| formula | symmetry | theory | result |
|---|---|---|---|
| YGaN2 | P-4m2 | PBEsol | direction-averaged hole mass mh (harmonic mean) 1.358 m0; Voigt–Reuss–Hill shear modulus 32.59 GPa; Hill-averaged Young's modulus 90.58 GPa; c11 224.6 GPa; c12 67.35 GPa |
| wurtzite beryllium monoxide | P6_3mc | PBE+D3(BJ) | direction-averaged hole mass mh (harmonic mean) 0.904 m0 |